Simulation summary

[transition-state theory on rev-vdW-DF2//r2SCAN+rVV10] Si(100)-(2×1), with one H on each dimer atom, reaction Mo(cht)(CO)3 → Mo(cht)(CO)2* + CO (Mo(cht)(CO)3 = tricarbonyl(cycloheptatriene)molybdenum), 1.18 nm² cell, gas at 10 Pa (remark: this method missed its lab check on sticking probabilities; with estimated vibrations): log10 of the net turnover frequency in s⁻¹ at 150 °C, neglecting competing reactions = -13.6, log10 of the net turnover frequency in s⁻¹ at 250 °C, neglecting competing reactions = -11.2, log10 of the net turnover frequency in s⁻¹ at 350 °C, neglecting competing reactions = -9.5, log10 of the net turnover frequency in s⁻¹ at 450 °C, neglecting competing reactions = -8.3
[PBEsol] HfO₂ (space group P2₁/c), baddeleyite structure, axes a < b < c, β = 100°, in tension along [100], other stresses relaxed (remark: the same calculation in r2SCAN missed its lab check; the crystal gives way abruptly): ideal tensile strength (first maximum of the true stress) = 28.0 GPa
[HSE06 + one-dimensional multiphonon theory] zinc-blende GaP, gold atom occupying a gallium lattice site, net spin 3 μB at charge +1 and 2 μB at charge 0 (remark: the spin is unsure; such values missed their lab check badly, and real capture can be far faster): direct nonradiative multiphonon hole capture cross section at T = 300 K, initial charge state 0 = 1.3e-14 cm², direct nonradiative multiphonon hole capture cross section at T = 150 K, initial charge state 0 = 1.9e-14 cm², direct nonradiative multiphonon hole capture cross section at T = 450 K, initial charge state 0 = 1e-14 cm², Cp (300 K, direct multiphonon capture, defect charge q = 0 before capture) = 1.9e-07 cm³/s, apparent activation energy Eσ for hole capture at charge 0, from the cross-section near 300 K = -0.02 eV
[HSE06] Li2PdAl (space group F-43m), r2SCAN structure: ⟨vF⟩ = 10.9 ×10⁵ m/s
[r2SCAN+rVV10//rev-vdW-DF2] Al(hfac)(CH3)2 adsorbed on Rh(211), hfac: hexafluoroacetylacetonate (remark: the same calculation in rev-vdW-DF2 missed its lab check; some starts fell apart, so it may be short-lived; the slab's lower magnetic state isn't used): adsorption energy E_ads (negative = bound) = -3.46 eV, ΔEf (vs. Al(s), CH₄(g), H₂O(g), HF(g), H₂(g)) = 6.50 eV
[r2SCAN] Pca2₁ Hf₀.₅Zr₀.₅O₂ with 6.25% Ce on the cation sites, (111) film at -3% biaxial strain, one quasi-random Hf15Zr15Ce2O64 cell, uniform polarization reversal through the tetragonal structure (remark: the same calculation in r2SCAN+rVV10 missed its lab check; real films switch at far lower fields): ideal coercive field from the steepest point of the switching energy profile, forward = 14.2 MV/cm, intrinsic coercive field for backward switching, from the steepest slope of the energy path = 7.2 MV/cm
[RPBE//r2SCAN+rVV10] bare Cu(111), reaction HfCp2Me2 → Hf(C5H5)2Me* + Me* (HfCp2Me2 = bis(cyclopentadienyl)dimethylhafnium), 0.88 nm² cell (remark: r2SCAN+rVV10 missed its lab check on barriers; a lower path may exist): Ea from the adsorbed state = 1.45 eV, transition-state energy relative to the separated reactants = 1.89 eV
[RPBE-D3//r2SCAN+rVV10] EtCOOH adsorbed on α-cristobalite SiO2(101) with 4.9 single silanols per nm², coverage 0.61 per nm², intact (remark: the same calculation in r2SCAN+rVV10 missed its lab check): adsorption energy (negative if bound) = -0.83 eV
[transition-state theory on ωB97M-V//r2SCAN+rVV10] amorphous Si3N4 with 4.3 NH2 and 4.3 NH per nm², ethanethiol adsorbed, 1.16 nm² cell, gas at 10 Pa (remark: not checked against measurements; one patch of a glass that a learned potential made; the slab has a lower form): log10 θeq of the intact molecule at 250 °C, neglecting reactions = -6.8
[HSE06 on r2SCAN geometries] InAs (F-43m) with 6.25% of the In atoms replaced by Zn (1.1×10²¹ cm⁻³), periodic array of neutral dopants, at the undoped r2SCAN+rVV10 lattice, no spin-orbit coupling (remark: not checked against measurements): carrier group velocity at the Fermi surface divided by that of the pristine host band, corrected for the array's zone folding = 1, Fermi-surface spectral weight of the unfolded band = 96 %, projection of the band onto Zn atoms at the Fermi surface = 2.5 %, site-projected band weight at the Fermi surface (replaced atom, before doping) = 1.7 %
[HSE06] monoclinic ZrO₂, arsenic atom occupying an oxygen lattice site, charge +2, spin 1/2, on the O site with 3 Zr at a mean 2.09 Å, about C1 symmetry, nucleus: O with 3 Zr at 2.10 to 2.23 Å and 1 As at 2.28 Å, 2.28 Å from the atom with the most spin (remark: this charge is never the stable one): smallest-magnitude principal value of the ¹⁷O hyperfine tensor = -11.3 MHz, ¹⁷O principal hyperfine coupling constant (middle by magnitude) = -11.9 MHz, largest-magnitude principal value of the ¹⁷O hyperfine tensor = -39.1 MHz, A_iso^core(¹⁷O) = 7.23 MHz
[r2SCAN] interstitial F in amorphous In-Ga-O with an In/Ga atomic ratio of 1/5, charge -1, as a fluoride ion, with F bonded to Ga at 1.98 Å, In at 2.23 Å (remark: a learned potential made the glass): highest local vibrational mode frequency of the defect (harmonic, frozen host) = 369 cm-1, net atomic charge of that F from Bader analysis = -0.79 e
[HSE06] zinc-blende GaAs, arsenic vacancy defect, charge 0, spin 1/2, about Cs symmetry, nucleus: Ga with 4 As at 2.45 to 2.46 Å, 4.14 Å from the atom with the most spin, mean of 2 alike (remark: this charge is never the stable one; the isotropic part lacks core polarization): isotropic hf interaction constant a of ⁶⁹Ga = 140 MHz, dipolar hyperfine coupling T(⁶⁹Ga) (A∥ = A_iso + 2T) = 6.22 MHz
[r2SCAN+rVV10//rev-vdW-DF2] the reaction IrF6* + B* → IrF5* + BF* on Ir(211) (remark: the same calculation in rev-vdW-DF2 missed its lab check): activation energy relative to the separately adsorbed reactants = 1.04 eV
[r2SCAN+rVV10] Al-doped anatase TiO₂ with 2 Al substituting for Ti and 1 oxygen vacancy per 8 formula units, one quasi-random cell, stress-free, space group P-1, the ideal anatase cell's axes a ≤ b (remark: this method missed its lab check; the anatase cell is partly reconstructed): soft-mode frequency along the a axis = 368 cm-1, wavenumber of the soft transverse optical phonon polarised along b = 87 cm-1, soft-mode frequency along the c axis = 87 cm-1, a-axis soft-mode contribution normalized to the a-axis ionic dielectric constant = 0.15, soft-mode fraction of the ionic dielectric constant along b = 0.15, Δε_soft/ε_ion along c = 0.12
[r2SCAN] a-InGaZnO₄ (low density, 5.24 g/cc), In atom (neighbours O at 2.09, 2.10, 2.15, 2.28, 2.34 and 2.40 Å; nearest metal Zn at 3.17 Å; 2.78 Å from the defect) at interstitial H (charge +1; as a hydroxyl; nearest metals Zn at 2.5 Å, Zn at 2.5 Å, In at 2.8 Å, In at 2.8 Å and Ga at 2.9 Å) (remark: such values missed their lab check, which had only other elements; a learned potential made the glass; includes a lasting rearrangement of the glass): ¹¹⁵In nuclear quadrupole coupling constant (C_Q) = -242 MHz, quadrupolar asymmetry parameter ηQ = 0.86
[PBEsol on r2SCAN geometries] HfN (space group Fm-3m), W on Hf's site (remark: not checked against measurements): E_sol(W), μ_W = E_bulk(W), μ_Hf = E_bulk(Hf) = 3.58 eV
[r2SCAN+rVV10//rev-vdW-DF2] H-transfer step from adsorbed CH₃CHCH₂ to the Ru(0001) surface, CH₃CHCH₂* → CH₂CHCH₂* + H* (remark: the same calculation in rev-vdW-DF2 missed its lab check): reaction barrier measured from the adsorbed reactant = 0.37 eV, transition-state level on the energy profile, with the gas-phase reactant as zero = -1.37 eV
[PBEsol on r2SCAN+rVV10 geometries] metal-ferroelectric-metal stack of (001)-oriented Pca2_1 Hf₀.₅Zr₀.₅O₂ and Mo(001) electrodes at zero bias, 8 cation planes thick, ordered alloy, bcc Mo strained to fit the film, abrupt single-domain model, polarization counted from cubic fluorite (remark: the same calculation in HSE06 missed its lab check; the electrode is strained by up to 5.6%): EC − EF at the interface that the polarisation points away from = 1.26 eV, electron injection barrier at the electrode to which the polarization points = 1.51 eV, hole injection barrier at the electrode from which the polarization points away = 2.78 eV, hole SBH at the interface on the head side of the polarization vector = 2.53 eV
[PBEsol] RuSi (space group Pm3̄m), site-exchange disorder, long-range order parameter 0.51, where 1 is ordered and 0 random (remark: the lattice partly rebuilt itself on relaxing; a cell changed shape, which a film might not allow): ρ = 8.07 g/cm3, relative volume difference from the pristine crystal with the same number of sites (uncertain by 0.5 percentage points or more) = 7.4 %
[a collision-limit estimate on PBE0-D3(BJ)] gas-phase reaction Mg(tBu)Cl → MgCl + tBu (remark: not checked against measurements): log10 k∞ (s⁻¹), upper bound, 200 °C = -1.0, log10 k∞ (s⁻¹), upper bound, 300 °C = 2.5, log10 k∞ (s⁻¹), upper bound, 400 °C = 4.9
[r2SCAN+rVV10 with HSE06 band edges] alpha-As₂Te₃ (space group C2/m), tin atom occupying a tellurium lattice site, on the 4i site with 3 As neighbours at a mean 2.80 Å, with the pure elements as reservoirs (remark: not checked against measurements): ΔHf (EF = E_VBM + Eg/2) = 1.07 eV, defect charge state q (EF at midgap) = -1 e
[PBEsol] wurtzite GaN, (0001) film at -2% biaxial strain (remark: not checked against measurements): k_t² = 0.7 %
[harmonic transition-state theory on RPBE//rev-vdW-DF2] H-transfer step from adsorbed CH₃CCHC(CH₂)O to the Mo(321) surface, CH₃CCHC(CH₂)O* → CH₃CCHC(CH)O* + H*: log10 of the forward rate constant in s⁻¹ at 200 °C = 2.6, log10 of the forward rate constant in s⁻¹ at 300 °C = 4.4, log10 of the forward rate constant in s⁻¹ at 400 °C = 5.7, log10 of the reverse rate constant in s⁻¹ at 300 °C, per site at unit coverages = 2.4